optB88-vdW//rev-vdW-DF2 run on adsorbed NH2NH on Ru(0001) with preadsorbed Cl at 6.9 atoms/nm², surface cell area 1.02 nm² (remark: the same calculation in rev-vdW-DF2 missed its lab check on clean surfaces) finished: formation energy ΔE_f with respect to gaseous NH3 and H2 = 0.74 eV, change in adsorption energy relative to the clean surface (positive = weaker binding) = 0.67 eV
HSE run on O vacancy near the interface of a HfO2 and SiO2 bilayer on Si(110), HfO2 outermost, 1.6 Å into the amorphous SiO2 from interface 2, the first interface of SiO2 with HfO2, at a site bonded to 2 Si, Fermi level at the VBM of Si, against O2 molecules (remark: one site in one model; not converged with the cell's size; not checked against measurements) finished: formation energy (q = +2) = 6.70 eV, formation energy (q = +1) = 7.20 eV
RPBE//rev-vdW-DF2 run on CH3N(CH2)CH3 on Al-terminated RuAl(100) (remark: the same calculation in rev-vdW-DF2 missed its lab check) finished: formation energy w.r.t. CH4(g) + NH3(g) + H2(g) = 3.12 eV
r²SCAN run on N_O in amorphous In-Ga oxide (In:Ga = 1:2), O site with Ga–O = 1.78 Å and In–O = 2.05, 2.12 Å before defect formation, E_F = E_CBM, chemical potentials from ½N2 and ½O2 (remark: a learned potential made the glass; not checked against measurements, and a related check on crystals missed; a single hole may be bound too weakly; one site in one model) finished: defect formation energy, q = 0 = 4.64 eV
DD-PBE0 run on one excess H2O in molecular or dissociated (2 OH) form in a-InGaZnO (In/Ga/Zn = 4/2/3), at a site beside a void where it rests at charge 0 as two hydroxyls, with O bonded to In at 2.19 Å, In at 2.19 Å, Ga at 2.29 Å, and O bonded to In at 2.13 Å, In at 2.16 Å, Fermi level at the conduction band minimum, against water vapour (remark: a learned potential made the glass; not checked against measurements, and a related check on crystals missed; without dispersion; one site in one model) finished: defect formation energy, q = 0 = -0.49 eV
optB88-vdW//rev-vdW-DF2 run on TiF2 on the Si-terminated (111) surface of C54-phase TiSi2 (remark: the same calculation in rev-vdW-DF2 missed its lab check) finished: formation energy, ΔE_form, using solid Ti, HF gas and H2 gas as references = -3.70 eV
rev-vdW-DF2 run on Al(Me-amd)Cl adsorbed on Al/Co-terminated CoAl(110), Me-amd: N,N'-dimethylacetamidinate (remark: this method missed its lab check) finished: formation energy relative to Al(s), CH4(g), NH3(g), HCl(g) and H2(g) = 0.28 eV
rev-vdW-DF2 run on CH2CC adsorbed on Si-terminated IrSi(011) (axes b < a < c) (remark: this method missed its lab check) finished: formation energy ΔE_f with respect to gaseous CH4 and H2 = 4.46 eV
r²SCAN run on F on O's site in amorphous In-Zn oxide (In:Zn = 1:3), at an O site originally bonded to Zn at 1.96 Å, Zn at 1.96 Å, Zn at 1.99 Å, In at 2.18 Å, Fermi level at the conduction band minimum, against ½F2 and ½O2 (remark: a learned potential made the glass; not checked against measurements; one site in one model; may include the glass's own relaxation; in a larger cell the conduction band may take its electrons) finished: defect formation energy, q = -1 = 2.06 eV
HISS run on an interstitial O2 molecule in amorphous In-Ga-Zn oxide (In:Ga:Zn = 3:1:1), at a site beside a void where it rests at charge 0 as a triplet O2 molecule, with O bonded to no metal, and O bonded to no metal, Fermi level at the conduction band minimum, against O2 gas (remark: a learned potential made the glass; not checked against measurements, and a related check on crystals missed; without dispersion; one site in one model; includes a lasting rearrangement of the glass) finished: defect formation energy, q = -1 = 0.35 eV, defect formation energy, q = -2 = -0.48 eV
r²SCAN run on interstitial H near the interface of amorphous SiO2 on amorphous InGaZnO4 (model 2), 0.9 Å into the amorphous SiO2 from interface 2, bonded to 1 O at charge +1, bonded to 1 Zn at charge -1, Fermi level at the VBM of amorphous InGaZnO4, against H2 molecules (remark: one site in one model; not checked against measurements) finished: formation energy (q = 0) = 2.02 eV, formation energy (q = -1) = 2.80 eV
r²SCAN+rVV10//rev-vdW-DF2 run on Al(iPr-amd)Cl adsorbed on Al/Ni-terminated NiAl(110), iPr-amd: N,N'-diisopropylacetamidinate (remark: the same calculation in rev-vdW-DF2 missed its lab check) finished: formation energy relative to Al(s), CH4(g), NH3(g), HCl(g) and H2(g) = 3.53 eV
r²SCAN+rVV10//rev-vdW-DF2 run on SiClN(C(CH3)(NCH(CH3)2))(CH(CH3)2) adsorbed on Ni/Si-terminated NiSi(111) (remark: the same calculation in rev-vdW-DF2 missed its lab check; the surface itself rearranges) finished: E_f vs. CH4(g), NH3(g), SiH4(g), HCl(g) and H2(g) = 4.08 eV
rev-vdW-DF2 run on Ni(cyclo[CCHCHCHCH])(NO) on Ni(111) (remark: this method missed its lab check; a ligand is bound by another atom than usual) finished: formation energy relative to Ni(s), CH4(g), NH3(g), H2O(g) and H2(g) = 6.97 eV
r²SCAN run on F_O in amorphous In-Zn oxide (In:Zn = 1:5), O site with Zn–O = 1.94 Å and In–O = 2.09, 2.25 Å before defect formation, E_F = E_CBM, chemical potentials from ½F2 and ½O2 (remark: a learned potential made the glass; not checked against measurements; one site in one model; may include the glass's own relaxation) finished: defect formation energy, q = +1 = -1.67 eV
r²SCAN+rVV10//rev-vdW-DF2 run on CH2CHN(CH2)CH2 on Si-terminated NiSi2(111) (remark: the same calculation in rev-vdW-DF2 missed its lab check) finished: formation energy w.r.t. CH4(g) + NH3(g) + H2(g) = 3.88 eV
HSE run on O_i in a-In-Ga-Zn-O (In:Ga:Zn = 1:3:6), at a site where it rests at charge 0 as a peroxide ion, with O bonded to Ga at 1.92 Å, Zn at 2.13 Å, Zn at 2.19 Å, and O bonded to Zn at 2.08 Å, Ga at 2.08 Å, Fermi level at the conduction band minimum, against ½O2 (remark: a learned potential made the glass; not checked against measurements, and a related check on crystals missed; one site in one model; includes a lasting rearrangement of the glass) finished: defect formation energy, q = -2 = -1.61 eV
rev-vdW-DF2 run on adsorbed CH2C(O)CH2O on Cu(111) (remark: this method missed its lab check) finished: formation energy w.r.t. CH4(g) + H2O(g) + H2(g) = 4.02 eV
optB88-vdW//rev-vdW-DF2 run on Al(acac)(CH3) adsorbed on Al/Rh-terminated RhAl(110), acac: acetylacetonate (remark: the same calculation in rev-vdW-DF2 missed its lab check) finished: formation energy (reference phases: Al(s), CH4(g), H2O(g), H2(g)) = 1.88 eV
r²SCAN+rVV10//rev-vdW-DF2 run on chain-C6 adsorbed on Si-terminated TaSi2(10-12), chain-C6: a chain of bare carbon atoms (remark: the same calculation in rev-vdW-DF2 missed its lab check) finished: formation energy ΔE_f with respect to gaseous CH4 and H2 = 10.03 eV
optB88-vdW//rev-vdW-DF2 run on Ti(HI)(NH)I3 adsorbed on N/Ti-terminated TiN(100) (remark: the same calculation in rev-vdW-DF2 missed its lab check) finished: formation energy (reference phases: Ti(s), HI(g), NH3(g), H2(g)) = -8.06 eV
optB88-vdW//rev-vdW-DF2 run on Al(CH3)3Br adsorbed on Mo(111) (remark: the same calculation in rev-vdW-DF2 missed its lab check; some starts fell apart, so it may be short-lived) finished: formation energy (reference phases: Al(s), HBr(g), CH4(g), H2(g)) = -1.72 eV
HSE run on F_i in a-In-Ga-Zn-O (In:Ga:Zn = 2:2:1), site occupied as fluoride at defect charge -1, F lying 1.99 Å from one Zn and 2.20 and 2.41 Å from two In cations, electron chemical potential at the CBM, ½F2 reference state (remark: a learned potential made the glass; not checked against measurements; one site in one model) finished: defect formation energy, q = -1 = -2.79 eV
r²SCAN+rVV10//rev-vdW-DF2 run on CH3NCC(CH2)O adsorbed on Ni-terminated δ-Ni2Si(100) (axes b < a < c) (remark: the same calculation in rev-vdW-DF2 missed its lab check) finished: E_form using CH4, H2O, NH3 and H2 gases as references = 5.18 eV